DFT results

* Zr6IrSn2 in P-62m, Sb substituting for Sn, 1 in 6: HSE substitution energy E_sub -0.72 eV
* SrAu2ZnSn in I-4m2, no. 119, Al_{Zn} defect, on 1 of 5 sublattice sites: r²SCAN substitution energy E_sub -0.27 eV
* Li4Si2TeSe4S in Cm, no. 8: GGA-PBEsol one-third of the trace of the high-frequency dielectric tensor 5.483, long-wavelength refractive index n∞ averaged over polarisation directions 2.342
* Sn5S8Se2 in C2/m: rVV10 minimum optical phonon frequency ω_min at the Γ point (imaginary modes negative) 36.49 cm⁻¹
* NbPo2H in R3m, no. 160, 2D sheet, 2-layer slab: MS-B86bl ionisation energy 4.12 eV
* Rb2AgBiCl6 in I4/m, no. 87: r²SCAN lattice parameter a 7.408 Å, lattice parameter c 11.00 Å
* InGa2AlAs4 in I-42m, no. 121, Sb_{As} defect, on 1 of 16 sublattice sites: r²SCAN lattice parameter a 5.811 Å, lattice parameter c 11.60 Å, average nearest-neighbor distance at the 4-coordinate dopant site 2.640 Å, change in cell volume per atom 1.539 %
* RuIrCu3Al5 in Cm, no. 8: r²SCAN+SOC (remark: doubtful: it includes the strain energy of another functional's geometry) heat of formation -0.46 eV atom⁻¹
* Sr2Zn3O5, (010) film, about 8 Å thick (on the ordered crystal's own axes), with Hg for the outermost Zn: sX-LDA conduction band minimum below the vacuum level 3.53 eV
* Mg4AgIn5 in P4/mmm, no. 123: GGA-PBEsol bulk elastic modulus 49 GPa
* Cu2HgSnS3Se in Cm, no. 8, Cl_{Se} defect, on 1 of 4 sublattice sites: HSE calculated maximum gap around the Fermi energy 0.352 eV, calculated HOMO-LUMO gap 0.000 eV
* Au3Ag9Sn4 in P3m1, no. 156: optPBE-vdW DOS within ~0.4 eV of EF 0.349 states/eV per atom
* Zr2MoCu in Fm-3m: r²SCAN lattice parameter a 6.595 Å
* BaSrCu2S2F2 in P4mm, neutral F vacancy, 32-atom cell: GGA-PBEsol (remark: doubtful) net spin magnetisation per cell 0.926 μB
* Rb4KH5 in R-3m, no. 166: HSE atomic volume 26.4 Å³ per atom
* Ca2MgSe3 in Immm, no. 71, (100) surface plane, film thickness 4.0 Å: r²SCAN ionisation energy 5.13 eV